Simulation summary

Task: estimate the r²SCAN+SOC result for orthorhombic Pt<sub>6</sub>Ag<sub>2</sub>Zn [Fmmm] (under biaxial strain of +1.2% in the (001) plane).
Answer: average DOS within approximately ±0.2 eV of the Fermi level 0.804 states/eV per atom

Task: estimate the DFT (PBEsol) result for Hf2Ir3Ni3 [Pmmm].
Answer: average DOS within approximately ±0.2 eV of the Fermi level 0.834 states/eV per atom

Q: What does N12-SX give for tetragonal dimolybdenum nitride [P4<sub>2</sub>/mnm]?
A: The average DOS within approximately ±0.2 eV of the Fermi level is 0.445 states/eV per atom.

Task: estimate the DFT (r2SCAN) result for monoclinic PdPtCu<sub>2</sub>O<sub>4</sub> [P2/m] ([001] axis strained uniaxially by -2%).
Answer: average DOS within approximately ±0.2 eV of the Fermi level 0.696 states/eV per atom and tension-positive uniaxial stress -4.213 GPa

Q: What does vdW-DF-C09 give for tetragonal Pt<sub>8</sub>Al [I4/mmm] (under uniaxial strain of -3% in the [001] direction, other dimensions fixed)?
A: The average DOS within approximately ±0.2 eV of the Fermi level is 0.877 states/eV per atom, the strain energy is 14.78 meV per atom and the tension-positive uniaxial stress is -11.03 GPa.

Q: What does rVV10+SOC give for rhombohedral MgTi<sub>3</sub>Fe<sub>4</sub> [R-3m]?
A: The average DOS within approximately ±0.2 eV of the Fermi level is 0.959 states/eV per atom, the max. atomic spin moment m<sub>s</sub> is 0.739 μB and the largest absolute orbital contribution to an atom's magnetic moment is 0.047 μB.

Task: estimate the optB88-vdW result for rhombohedral Mg<sub>2</sub>In<sub>3</sub> [R-3m] (under biaxial strain of -4.5% in the (11-20) plane).
Answer: average DOS within approximately ±0.2 eV of the Fermi level 0.354 states/eV per atom

Task: estimate the DFT-LDA result for rhombohedral Ta<sub>2</sub>V<sub>3</sub>W [R-3m] (under biaxial strain of +2% in the (11-20) plane) (remark: doubtful: the average over energy may be far from the value at the Fermi level itself, and can even change the other way).
Answer: average DOS within approximately ±0.2 eV of the Fermi level 0.519 states/eV per atom

Q: What does r²SCAN+rVV10 give for orthorhombic Ta<sub>3</sub>VNi<sub>2</sub> [Fmm2]?
A: The average DOS within approximately ±0.2 eV of the Fermi level is 0.940 states/eV per atom.

Task: estimate the rVV10 result for orthorhombic ordered ScTe<sub>0.75</sub>Se<sub>0.25</sub> [Cmmm].
Answer: average DOS within approximately ±0.2 eV of the Fermi level 0.693 states/eV per atom

Q: What does DFT (PBEsol) give for rhombohedral KPrS<sub>2</sub> [R-3m] (under biaxial strain of -1.6% in the (0001) plane) (remark: doubtful: the cells may be in different spin or electronic states, so their differences needn't come from the stated change)?
A: The average DOS within approximately ±0.2 eV of the Fermi level is 1.670 states/eV per atom, the ⟨v<sub>F</sub>⟩ is 0.525 10⁵ m/s, the strain energy is -1.063 meV per atom and the direction-averaged in-plane stress σ<sub>ip</sub> (positive for tension) is -1.522 GPa.

Q: What does DFT-LDA give for CuMoSe3Te [Pm]?
A: The average DOS within approximately ±0.2 eV of the Fermi level is 0.625 states/eV per atom.

Task: estimate the SG4 result for HfNi2Si2 [I4/mmm] (+1% uniaxial strain along [110]).
Answer: average DOS within approximately ±0.2 eV of the Fermi level 0.514 states/eV per atom, strain energy 0.735 meV per atom and tension-positive uniaxial stress 1.931 GPa

Q: What does OFR2 give for rhombohedral Ta<sub>5</sub>W<sub>3</sub> [R32] ([0001] axis strained uniaxially by +1%)?
A: The average DOS within approximately ±0.2 eV of the Fermi level is 1.069 states/eV per atom.

Task: estimate the DFT (PBEsol) result for orthorhombic CrPSiO [Pmc2<sub>1</sub>] (remark: not the ground state).
Answer: average DOS within approximately ±0.2 eV of the Fermi level 0.452 states/eV per atom, spin polarization around the Fermi energy -23.01 % and max. atomic spin moment m<sub>s</sub> 3.720 μB

Q: What does DFT (PBEsol) give for tetragonal BaLaMn<sub>2</sub>S<sub>5</sub> [P4/mmm] (+1.5% biaxial strain in (001), no Poisson relaxation)?
A: The average DOS within approximately ±0.2 eV of the Fermi level is 0.291 states/eV per atom, the spin polarization around the Fermi energy is 13.68 %, the max. atomic spin moment m<sub>s</sub> is 3.797 μB, the MAE (positive for easy axis) is 0.014 meV per atom, the uniaxial magnetocrystalline anisotropy constant K<sub>u</sub> (positive for easy axis) is 0.102 MJ/m³ and the element-resolved orbital moment for the most magnetic element is 0.001 μB.

Task: estimate the HSE12s result for trigonal Pt<sub>2</sub>Al<sub>3</sub> [P-3m1] (under uniaxial strain of +2% in the [11-20] direction, other dimensions fixed).
Answer: average DOS within approximately ±0.2 eV of the Fermi level 0.158 states/eV per atom

Q: What does optB86b-vdW give for Mg6Co2Ag [P-3m1]?
A: The average DOS within approximately ±0.2 eV of the Fermi level is 0.708 states/eV per atom, the spin polarization around the Fermi energy is -24.30 % and the max. atomic spin moment m<sub>s</sub> is 0.712 μB.

Q: What does hybrid DFT (HSE06) give for Co2AlSi2 [P-3m1] (-2% biaxial strain in the (0001) plane)?
A: The average DOS within approximately ±0.2 eV of the Fermi level is 0.194 states/eV per atom.

Q: What does DFT (PBEsol) give for tetragonal Zr<sub>4</sub>MoIr<sub>3</sub> [I4/mmm]?
A: The average DOS within approximately ±0.2 eV of the Fermi level is 0.445 states/eV per atom, the G<sub>VRH</sub> is 76.97 GPa, the isotropic Young's modulus in the Voigt–Reuss–Hill (VRH) scheme is 205.1 GPa, the elastic tensor component C<sub>11</sub> is 312.2 GPa, the elastic tensor component C<sub>12</sub> is 162.0 GPa and the elastic tensor component C<sub>13</sub> is 138.3 GPa.

Task: estimate the DFT (r2SCAN) result for Nb3Al2Mo4 [P-3m1] (-4.5% uniaxial strain along [1-100], other dimensions held).
Answer: average DOS within approximately ±0.2 eV of the Fermi level 0.581 states/eV per atom, strain energy 32.62 meV per atom and tension-positive uniaxial stress -14.97 GPa

Task: estimate the WC result for orthorhombic Mn<sub>2</sub>FePd<sub>6</sub> [Fmmm] (shear strain of +3% between the [100] and [010] directions) (remark: not the ground state).
Answer: average DOS within approximately ±0.2 eV of the Fermi level 0.847 states/eV per atom, spin polarization around the Fermi energy -27.80 % and max. atomic spin moment m<sub>s</sub> 3.630 μB

Q: What does TM give for HfAu5Zn4 [P4/mmm] (+2% biaxial strain in the (001) plane)?
A: The average DOS within approximately ±0.2 eV of the Fermi level is 0.413 states/eV per atom.

Task: estimate the r²SCAN+SOC result for tetragonal Zr<sub>3</sub>B<sub>2</sub> [P4/mbm].
Answer: average DOS within approximately ±0.2 eV of the Fermi level 1.012 states/eV per atom

Task: estimate the mTASK result for trigonal YSc<sub>2</sub>S<sub>3</sub> [P-3m1].
Answer: average DOS within approximately ±0.2 eV of the Fermi level 0.448 states/eV per atom

Q: What does r²SCAN+SOC give for hexagonal CaInSb [P6<sub>3</sub>/mmc] (at a pressure of 2 GPa)?
A: The average DOS within approximately ±0.2 eV of the Fermi level is 0.449 states/eV per atom.

Task: estimate the WC result for trigonal Eu<sub>2</sub>H<sub>3</sub>F [P-3m1].
Answer: average DOS within approximately ±0.2 eV of the Fermi level 0.128 states/eV per atom, spin polarization around the Fermi energy 99.59 % and max. atomic spin moment m<sub>s</sub> 6.803 μB

Q: What does hybrid DFT (HSE06) give for orthorhombic Zr<sub>2</sub>NbRh<sub>2</sub> [Immm]?
A: The average DOS within approximately ±0.2 eV of the Fermi level is 0.643 states/eV per atom, the G<sub>VRH</sub> is 41.95 GPa, the isotropic Young's modulus in the Voigt–Reuss–Hill (VRH) scheme is 116.4 GPa, the Hill-averaged Poisson ratio is 0.388, the polycrystalline longitudinal sound velocity is 5.168 km/s and the transverse wave speed c<sub>T</sub> in a polycrystalline solid is 2.214 km/s.

Q: What does DFT-LDA give for cubic IrSn<sub>2</sub> [Fm-3m] (under biaxial strain of +0.8% in the (001) plane)?
A: The average DOS within approximately ±0.2 eV of the Fermi level is 0.465 states/eV per atom and the ⟨v<sub>F</sub>⟩ is 7.197 10⁵ m/s.

Task: estimate the DFT (r2SCAN) result for cubic Zr<sub>3</sub>AlC [Pm-3m] (under biaxial strain of -0.5% in the (001) plane).
Answer: average DOS within approximately ±0.2 eV of the Fermi level 0.418 states/eV per atom, strain energy 0.939 meV per atom and direction-averaged in-plane stress σ<sub>ip</sub> (positive for tension) -1.647 GPa

Task: estimate the DFT (PBEsol) result for orthorhombic BaAg<sub>2</sub>AlSe<sub>4</sub> [I222].
Answer: average DOS within approximately ±0.2 eV of the Fermi level 0.342 states/eV per atom

Q: What does DFT (r2SCAN) give for hexagonal YAgSi [P-62m]?
A: The average DOS within approximately ±0.2 eV of the Fermi level is 0.126 states/eV per atom.